The Ti_{Sc} defect in a sheet of ScSe₂ (1 in 12) was studied in hybrid DFT (HSE06), where its ΔE_sub equals 1.68 eV.
Within DFT (r2SCAN), Pb₃Sn₂HgTe₆ (Pm, monoclinic) is found to have a b-axis lattice constant of 4.514 Å.